Simulation summary

diamond cubic Si (space group Fd-3m, #227), (Sn_Si–S_Si) defect complex, in the q = 0 charge state | r2SCAN meta-GGA (remark: such values missed their lab check; one k-point can split like atoms by about 0.3 eV; the frozen core may make Si's shifts 10 to 20% too large) | initial-state Si 2p binding-energy shift from the perfect crystal (mean over 2 atoms 3.0 Å from the defect's centre): 0.56 eV | initial-state Si 2p binding-energy shift from the perfect crystal (one atom 3.1 Å from the defect's centre): 0.53 eV | initial-state Si 2p binding-energy shift from the perfect crystal (mean over 3 atoms 3.2 Å from the defect's centre): 0.11 eV | initial-state Si 2p binding-energy shift from the perfect crystal (mean over 2 atoms 4.0 Å from the defect's centre): 0.10 eV | initial-state Si 2p binding-energy shift from the perfect crystal (mean over 3 atoms 4.8 Å from the defect's centre): 0.07 eV | initial-state Si 2p binding-energy shift from the perfect crystal (mean over 3 atoms 4.9 Å from the defect's centre): 0.10 eV
alpha-quartz SiO2, (Na_i–S_O) defect complex, in the q = -1 charge state | r2SCAN meta-GGA (remark: such values missed their lab check; the frozen core may make Si's shifts 10 to 20% too large) | initial-state Si 2p binding-energy shift from the perfect crystal (one atom 2.0 Å from the defect's centre): -1.74 eV | initial-state Si 2p binding-energy shift from the perfect crystal (one atom 3.1 Å from the defect's centre): -1.57 eV | initial-state Si 2p binding-energy shift from the perfect crystal (one atom 4.4 Å from the defect's centre): -1.10 eV | initial-state Si 2p binding-energy shift from the perfect crystal (one atom 4.6 Å from the defect's centre): -0.15 eV
4H-SiC (space group P63mc, #186), (F_i–B_Si) defect complex, 4H phase, q = 0, Si lattice site with 4 Si–C distances of 1.89–1.90 Å | r2SCAN meta-GGA (remark: such values missed their lab check) | initial-state Si 2p binding-energy shift from the perfect crystal (one atom 3.4 Å from the defect's centre): -0.12 eV